| Formula | Symmetry | Case | Theory | Remark | Result |
|---|---|---|---|---|---|
| CoSi2 | Fm-3m, No. 225 | fluorite-type structure, in tension along [210], other stresses relaxed | r²SCAN | - | true tensile stress at 1% strain 1.80 GPa; true tensile stress at 2.5% strain 4.43 GPa; true tensile stress at 5% strain 8.51 GPa; true tensile stress at 7.5% strain 12.1 GPa; true tensile stress at 10% strain 15.3 GPa |
| Si | Fd-3m | ordered alloy with Sn on 1 of 8 Si sites, neutral Si7Sn cell of symmetry P-43m, in tension along [111], other stresses relaxed | r²SCAN | - | true tensile stress at 15% strain 17.7 GPa; true tensile stress at 17.5% strain 18.2 GPa; true tensile stress at 20% strain 17.9 GPa; true tensile stress at 22.5% strain 17.1 GPa |
| AlN | P63mc | wurtzite structure, in tension along [0001], other stresses relaxed | PBEsol | - | true tensile stress at 1% strain 3.17 GPa; true tensile stress at 2.5% strain 8.13 GPa; true tensile stress at 5% strain 16.5 GPa; true tensile stress at 7.5% strain 24.6 GPa; true tensile stress at 10% strain 31.8 GPa; true tensile stress at 12.5% strain 37.4 GPa |
| RuSi | Pm-3m, No. 221 | in tension along [111], other stresses relaxed | r²SCAN | - | true tensile stress at 1% strain 2.04 GPa; true tensile stress at 2.5% strain 5.24 GPa; true tensile stress at 5% strain 10.0 GPa; true tensile stress at 7.5% strain 13.9 GPa |
| Ge | Fd-3m, No. 227 | in uniaxial strain normal to (110), lateral lattice held | r²SCAN | - | true tensile stress at 18% strain 14.6 GPa; true tensile stress at 21% strain 15.3 GPa; true tensile stress at 24% strain 15.5 GPa; true tensile stress at 27% strain 15.5 GPa; true tensile stress at 30% strain 15.2 GPa |
| C | Fd-3m, No. 227 | in uniaxial strain normal to (111), lateral lattice held | PBEsol | - | true tensile stress at 15% strain 86.1 GPa |
| GaAs | F-43m, No. 216 | ordered alloy with Y substituting for 1 of 8 Ga atoms, neutral Ga7YAs8 cell of symmetry F-43m, in tension along [111], other stresses relaxed | r²SCAN | - | true tensile stress at 13.8% strain 8.20 GPa; true tensile stress at 15% strain 7.14 GPa |
| AlRu | Pm-3m, No. 221 | in uniaxial strain normal to (111), lateral lattice held | PBEsol | - | true tensile stress at 1.2% strain 4.53 GPa; true tensile stress at 3% strain 10.4 GPa; true tensile stress at 6% strain 18.2 GPa; true tensile stress at 9% strain 23.8 GPa; true tensile stress at 12% strain 27.8 GPa; true tensile stress at 15% strain 30.4 GPa |
| GaN | P63mc | wurtzite structure, under a constant hydrostatic pressure of 4 GPa, in tension along [2-1-10], other stresses relaxed, stress and strain counted from the hydrostatic state | PBEsol | - | true tensile stress at 25% strain 35.5 GPa |
| Ta | Im-3m, No. 229 | in uniaxial strain normal to (100), lateral lattice held | PBEsol | - | true tensile stress at 18% strain 29.5 GPa |
| SiC | P63mc, No. 186 | 4H polytype, in tension along [10-10], other stresses relaxed | RPBE | - | true tensile stress at 15% strain 46.8 GPa; true tensile stress at 17.5% strain 47.6 GPa; true tensile stress at 18.8% strain 46.6 GPa; true tensile stress at 20% strain 44.5 GPa |
| Al3Pd2 | P-3m1, No. 164 | D513 structure, in tension along [0001], other stresses relaxed | r²SCAN | - | true tensile stress at 15% strain 16.7 GPa; true tensile stress at 17.5% strain 16.9 GPa; true tensile stress at 20% strain 16.8 GPa; true tensile stress at 22.5% strain 15.7 GPa |
| Mo | Im-3m, No. 229 | under a constant hydrostatic pressure of 8 GPa, in tension along [100], other stresses relaxed, stress and strain counted from the hydrostatic state | PBEsol | - | true tensile stress at 12.5% strain 32.1 GPa; true tensile stress at 13.8% strain 31.2 GPa; true tensile stress at 15% strain 29.5 GPa |
| Al | Fm-3m, No. 225 | under a constant hydrostatic tension of 2 GPa, in tension along [111], other stresses relaxed, stress and strain counted from the hydrostatic state | PBEsol | - | true tensile stress at 15% strain 8.16 GPa |
| AlNi | Pm-3m, No. 221 | under a constant hydrostatic tension of 2 GPa, in tension along [111], other stresses relaxed, stress and strain counted from the hydrostatic state | PBEsol | past the first instability in r2SCAN | true tensile stress at 27.5% strain 21.9 GPa; true tensile stress at 30% strain 21.6 GPa |
| TiBaO3 | P4mm, No. 99 | tetragonal perovskite structure, in tension along [001], other stresses relaxed | RPBE | in r2SCAN the structure is unstable, or nearly so, even before it's strained | true tensile stress at 25% strain 5.68 GPa; true tensile stress at 27.5% strain 6.98 GPa; true tensile stress at 30% strain 8.27 GPa; true tensile stress at 32.5% strain 9.64 GPa; true tensile stress at 35% strain 10.8 GPa; true tensile stress at 37.5% strain 11.6 GPa |
| Ir | Fm-3m, No. 225 | in tension along [210], other stresses relaxed | RPBE | - | true tensile stress at 1% strain 4.81 GPa; true tensile stress at 2.5% strain 11.4 GPa; true tensile stress at 5% strain 20.3 GPa; true tensile stress at 7.5% strain 26.6 GPa |
| AlAs | F-43m, No. 216 | in tension along [100], other stresses relaxed | r²SCAN | - | true tensile stress at 30% strain 25.7 GPa; true tensile stress at 32.5% strain 26.2 GPa; true tensile stress at 35% strain 26.3 GPa; true tensile stress at 37.5% strain 25.7 GPa |
| Cu | Fm-3m | in tension along [221], other stresses relaxed | PBEsol | - | true tensile stress at 10% strain 4.45 GPa |
| Ni | Fm-3m | in tension along [110], other stresses relaxed | r²SCAN | - | true tensile stress at 10% strain 11.3 GPa; true tensile stress at 12.5% strain 9.96 GPa |
| CaF2 | Fm-3m | fluorite-type structure, in tension along [111], other stresses relaxed | r²SCAN | past the first instability in r2SCAN | true tensile stress at 12.5% strain 6.60 GPa; true tensile stress at 15% strain 6.77 GPa; true tensile stress at 17.5% strain 6.67 GPa; true tensile stress at 20% strain 6.44 GPa |
| MoP | P-6m2 | WC-type structure, in tension along [10-10], other stresses relaxed | RPBE | - | true tensile stress at 1% strain 2.63 GPa; true tensile stress at 2.5% strain 6.34 GPa; true tensile stress at 5% strain 11.9 GPa; true tensile stress at 7.5% strain 16.8 GPa; true tensile stress at 10% strain 21.0 GPa; true tensile stress at 12.5% strain 24.5 GPa |
| La2O3 | P-3m1, No. 164 | A-type structure, in tension along [0001], other stresses relaxed | RPBE | - | true tensile stress at 1% strain 0.88 GPa; true tensile stress at 2.5% strain 2.18 GPa; true tensile stress at 5% strain 4.21 GPa; true tensile stress at 7.5% strain 5.93 GPa; true tensile stress at 10% strain 6.97 GPa; true tensile stress at 11.2% strain 7.17 GPa |
| InP | F-43m, No. 216 | in tension along [211], other stresses relaxed | PBEsol | - | true tensile stress at 15% strain 11.2 GPa; true tensile stress at 17.5% strain 12.1 GPa; true tensile stress at 20% strain 12.5 GPa; true tensile stress at 22.5% strain 12.5 GPa; true tensile stress at 25% strain 11.2 GPa |
| TaN | P-6m2 | WC-type structure, in uniaxial strain normal to (11-20), lateral lattice held | PBEsol | - | true tensile stress at 18% strain 66.3 GPa; true tensile stress at 21% strain 69.6 GPa; true tensile stress at 24% strain 71.3 GPa; true tensile stress at 27% strain 71.8 GPa; true tensile stress at 30% strain 71.3 GPa; true tensile stress at 33% strain 69.7 GPa |
| Au | Fm-3m, No. 225 | in tension along [111], other stresses relaxed | PBEsol | past the first instability in r2SCAN | true tensile stress at 7.5% strain 6.77 GPa; true tensile stress at 10% strain 8.41 GPa; true tensile stress at 12.5% strain 9.72 GPa; true tensile stress at 15% strain 10.6 GPa; true tensile stress at 17.5% strain 10.9 GPa; true tensile stress at 20% strain 10.7 GPa |
| Si3N4 | P63/m | β-Si3N4-type structure, in tension along [2-1-10], other stresses relaxed | RPBE | - | true tensile stress at 15% strain 43.3 GPa; true tensile stress at 17.5% strain 48.0 GPa; true tensile stress at 20% strain 51.5 GPa; true tensile stress at 21.4% strain 51.9 GPa; true tensile stress at 22.5% strain 51.8 GPa; true tensile stress at 23.1% strain 50.8 GPa |
| NbLiO3 | R3c, No. 161 | LiNbO3-type structure, in uniaxial strain normal to (10-10), lateral lattice held | PBEsol | - | true tensile stress at 12% strain 8.60 GPa |
| TiN | Fm-3m, No. 225 | in tension along [110], other stresses relaxed | r²SCAN | past the first instability in r2SCAN | true tensile stress at 30% strain 55.2 GPa; true tensile stress at 32.5% strain 55.5 GPa; true tensile stress at 35% strain 55.6 GPa; true tensile stress at 37.5% strain 55.5 GPa; true tensile stress at 40% strain 55.1 GPa; true tensile stress at 42.5% strain 54.4 GPa |
| ScAl3 | Pm-3m, No. 221 | L12 structure, in tension along [111], other stresses relaxed | r²SCAN | - | true tensile stress at 15% strain 15.8 GPa; true tensile stress at 17.5% strain 16.2 GPa; true tensile stress at 20% strain 16.2 GPa; true tensile stress at 22.5% strain 16.1 GPa; true tensile stress at 25% strain 15.9 GPa |
| Ru | Fm-3m, No. 225 | in tension along [111], other stresses relaxed | RPBE | past the first instability in r2SCAN | true tensile stress at 20% strain 46.0 GPa; true tensile stress at 22.5% strain 45.1 GPa; true tensile stress at 25% strain 43.7 GPa |
| MgO | Fm-3m, No. 225 | in tension along [111], other stresses relaxed | RPBE | past the first instability in r2SCAN | true tensile stress at 17.5% strain 45.5 GPa; true tensile stress at 20% strain 49.7 GPa; true tensile stress at 22.5% strain 53.4 GPa; true tensile stress at 25% strain 56.5 GPa; true tensile stress at 27.5% strain 59.0 GPa; true tensile stress at 30% strain 60.9 GPa |